Computed values

When CsCu3TiSe4 (space group P21/m) is calculated with r2SCAN+rVV10, the single-crystal elastic constant C46 is -0.1 GPa.
We ran r2SCAN+rVV10 on Pd(BF4)2 (space group No. 12) and found that its single-crystal elastic constant C44 is 17.0 GPa, its single-crystal elastic constant C55 is 24.1 GPa, its single-crystal elastic constant C66 is 4.8 GPa, its single-crystal elastic constant C15 is -17.5 GPa, its single-crystal elastic constant C25 is -6.7 GPa and its single-crystal elastic constant C35 is -0.2 GPa.
We ran r2SCAN meta-GGA on V12Fe3Ni (space group No. 47) and found that its single-crystal elastic constant C44 is 72.0 GPa, its single-crystal elastic constant C55 is 78.3 GPa and its single-crystal elastic constant C66 is 76.0 GPa.
We ran r2SCAN meta-GGA on V5RhSi2 (space group No. 115) and found that its single-crystal elastic constant C11 is 388 GPa, its single-crystal elastic constant C12 is 146 GPa, its single-crystal elastic constant C13 is 118 GPa, its single-crystal elastic constant C33 is 465 GPa, its single-crystal elastic constant C44 is 119 GPa and its single-crystal elastic constant C66 is 129 GPa.
We ran r2SCAN meta-GGA on CuAsOSe (space group No. 4) and found that its single-crystal elastic constant C44 is 14.5 GPa, its single-crystal elastic constant C55 is 25.0 GPa, its single-crystal elastic constant C66 is 13.8 GPa, its single-crystal elastic constant C15 is 2.0 GPa, its single-crystal elastic constant C25 is -0.3 GPa and its single-crystal elastic constant C35 is 15.1 GPa.
We ran r2SCAN meta-GGA on La2Pd3AgGe4 (space group P-4m2) and found that its single-crystal elastic constant C11 is 173 GPa, its single-crystal elastic constant C12 is 60.3 GPa, its single-crystal elastic constant C13 is 93.3 GPa, its single-crystal elastic constant C33 is 156 GPa, its single-crystal elastic constant C44 is 53.1 GPa and its single-crystal elastic constant C66 is 30.5 GPa.
We ran r2SCAN meta-GGA on Ca2AuGa2 (space group No. 12) and found that its single-crystal elastic constant C46 is 4.8 GPa.
We ran r2SCAN+U on VBO3 (space group No. 11) and found that its single-crystal elastic constant C11 is 268 GPa, its single-crystal elastic constant C12 is 81.6 GPa, its single-crystal elastic constant C13 is 106 GPa, its single-crystal elastic constant C22 is 316 GPa, its single-crystal elastic constant C23 is 157 GPa and its single-crystal elastic constant C33 is 321 GPa.
We ran r2SCAN meta-GGA on Ru3PdAl4 (space group No. 47) and found that its single-crystal elastic constant C44 is 120 GPa, its single-crystal elastic constant C55 is 124 GPa and its single-crystal elastic constant C66 is 127 GPa.
When Mg6RhSn2 (space group No. 189) is calculated with r2SCAN meta-GGA, the single-crystal elastic constant C11 is 103 GPa, the single-crystal elastic constant C12 is 33.4 GPa, the single-crystal elastic constant C13 is 36.5 GPa, the single-crystal elastic constant C33 is 75.5 GPa and the single-crystal elastic constant C44 is 17.3 GPa.
We ran r2SCAN meta-GGA on V4Zn5 (space group I4/mmm) and found that its single-crystal elastic constant C11 is 181 GPa, its single-crystal elastic constant C12 is 81.8 GPa, its single-crystal elastic constant C13 is 90.6 GPa, its single-crystal elastic constant C33 is 142 GPa, its single-crystal elastic constant C44 is 93.8 GPa and its single-crystal elastic constant C66 is 54.1 GPa.
When LaRuIn2 (space group No. 63) is calculated with r2SCAN meta-GGA, the single-crystal elastic constant C11 is 123 GPa, the single-crystal elastic constant C12 is 36.8 GPa, the single-crystal elastic constant C13 is 83.8 GPa, the single-crystal elastic constant C22 is 130 GPa, the single-crystal elastic constant C23 is 56.0 GPa and the single-crystal elastic constant C33 is 84.3 GPa.
We ran r2SCAN meta-GGA on Pd2Au3Sn2 (space group No. 12) and found that its single-crystal elastic constant C44 is 37.1 GPa, its single-crystal elastic constant C55 is 21.8 GPa, its single-crystal elastic constant C66 is 20.5 GPa, its single-crystal elastic constant C15 is 18.7 GPa, its single-crystal elastic constant C25 is 8.4 GPa and its single-crystal elastic constant C35 is 17.7 GPa.
We ran r2SCAN meta-GGA on La3CoCu (space group P-1) and found that its single-crystal elastic constant C24 is -0.3 GPa, its single-crystal elastic constant C25 is 7.1 GPa, its single-crystal elastic constant C26 is -4.0 GPa, its single-crystal elastic constant C34 is 2.1 GPa, its single-crystal elastic constant C35 is -5.1 GPa and its single-crystal elastic constant C36 is 0.3 GPa.
When Mg2Cr3O8 (space group No. 2) is calculated with r2SCAN+U, the single-crystal elastic constant C11 is 320 GPa, the single-crystal elastic constant C12 is 95.0 GPa, the single-crystal elastic constant C13 is 106 GPa, the single-crystal elastic constant C22 is 160 GPa, the single-crystal elastic constant C23 is 118 GPa and the single-crystal elastic constant C33 is 300 GPa.
When BaMgBiF (space group No. 129) is calculated with r2SCAN+rVV10, the single-crystal elastic constant C11 is 89.5 GPa, the single-crystal elastic constant C12 is 17.4 GPa, the single-crystal elastic constant C13 is 30.6 GPa, the single-crystal elastic constant C33 is 48.4 GPa, the single-crystal elastic constant C44 is 31.4 GPa and the single-crystal elastic constant C66 is 23.7 GPa.
We ran r2SCAN+U+rVV10 on W2NCl8 (space group No. 2) and found that its single-crystal elastic constant C45 is 0.6 GPa, its single-crystal elastic constant C46 is -0.4 GPa and its single-crystal elastic constant C56 is 0.5 GPa.
When MgGaAlSe4 (space group I-4) is calculated with r2SCAN+rVV10, the single-crystal elastic constant C16 is 1.6 GPa.
We ran r2SCAN meta-GGA on BaSm2Sc2O7 (space group No. 136) and found that its single-crystal elastic constant C11 is 251 GPa, its single-crystal elastic constant C12 is 88.8 GPa, its single-crystal elastic constant C13 is 105 GPa, its single-crystal elastic constant C33 is 240 GPa, its single-crystal elastic constant C44 is 81.8 GPa and its single-crystal elastic constant C66 is 82.5 GPa.
When MgV3O6 (space group No. 1) is calculated with r2SCAN+U, the single-crystal elastic constant C24 is 42.1 GPa, the single-crystal elastic constant C25 is 24.4 GPa, the single-crystal elastic constant C26 is -38.4 GPa, the single-crystal elastic constant C34 is 37.4 GPa, the single-crystal elastic constant C35 is 19.7 GPa and the single-crystal elastic constant C36 is -14.5 GPa.
When ScZr3In (space group No. 63) is calculated with r2SCAN meta-GGA, the single-crystal elastic constant C44 is 35.8 GPa, the single-crystal elastic constant C55 is 57.8 GPa and the single-crystal elastic constant C66 is 56.8 GPa.
We ran r2SCAN meta-GGA on La2RuCu3 (space group Cm) and found that its single-crystal elastic constant C11 is 74.9 GPa, its single-crystal elastic constant C12 is 63.1 GPa, its single-crystal elastic constant C13 is 57.5 GPa, its single-crystal elastic constant C22 is 136 GPa, its single-crystal elastic constant C23 is 72.1 GPa and its single-crystal elastic constant C33 is 97.2 GPa.
We ran r2SCAN meta-GGA on La4GaGe3 (space group Pmm2) and found that its single-crystal elastic constant C44 is 36.2 GPa, its single-crystal elastic constant C55 is 28.5 GPa and its single-crystal elastic constant C66 is 69.0 GPa.
We ran r2SCAN meta-GGA on ScCu4Zn (space group No. 216) and found that its single-crystal elastic constant C11 is 190 GPa, its single-crystal elastic constant C12 is 101 GPa and its single-crystal elastic constant C44 is 68.1 GPa.
We ran r2SCAN+U on Cr(SO4)F (space group No. 15) and found that its single-crystal elastic constant C46 is 1.4 GPa.
We ran r2SCAN meta-GGA on Hf2Ni9Sb (space group No. 123) and found that its single-crystal elastic constant C11 is 294 GPa, its single-crystal elastic constant C12 is 144 GPa, its single-crystal elastic constant C13 is 147 GPa, its single-crystal elastic constant C33 is 284 GPa, its single-crystal elastic constant C44 is 108 GPa and its single-crystal elastic constant C66 is 111 GPa.
When Pd4Ge (space group No. 65) is calculated with r2SCAN meta-GGA, the single-crystal elastic constant C44 is 46.9 GPa, the single-crystal elastic constant C55 is 75.0 GPa and the single-crystal elastic constant C66 is 55.1 GPa.
When K7BaLu2B15O30 (space group No. 155) is calculated with r2SCAN meta-GGA, the single-crystal elastic constant C11 is 77.7 GPa, the single-crystal elastic constant C12 is 46.8 GPa, the single-crystal elastic constant C13 is 47.3 GPa, the single-crystal elastic constant C33 is 93.1 GPa, the single-crystal elastic constant C44 is 35.8 GPa and the single-crystal elastic constant C14 is 20.1 GPa.
When La3Mg7Ag4 (space group No. 12) is calculated with r2SCAN meta-GGA, the single-crystal elastic constant C11 is 73.5 GPa, the single-crystal elastic constant C12 is 41.7 GPa, the single-crystal elastic constant C13 is 33.7 GPa, the single-crystal elastic constant C22 is 74.6 GPa, the single-crystal elastic constant C23 is 41.6 GPa and the single-crystal elastic constant C33 is 62.9 GPa.
We ran r2SCAN meta-GGA on V3S4 (space group No. 176) and found that its single-crystal elastic constant C11 is 106 GPa, its single-crystal elastic constant C12 is 28.3 GPa, its single-crystal elastic constant C13 is 32.2 GPa, its single-crystal elastic constant C33 is 123 GPa and its single-crystal elastic constant C44 is 60.8 GPa.
We ran r2SCAN meta-GGA on Mg3AgZn (space group No. 63) and found that its single-crystal elastic constant C11 is 112 GPa, its single-crystal elastic constant C12 is 51.1 GPa, its single-crystal elastic constant C13 is 10.0 GPa, its single-crystal elastic constant C22 is 57.6 GPa, its single-crystal elastic constant C23 is 50.1 GPa and its single-crystal elastic constant C33 is 110 GPa.
When MgBeSn2P4 (space group I-4) is calculated with r2SCAN meta-GGA, the single-crystal elastic constant C16 is -0.8 GPa.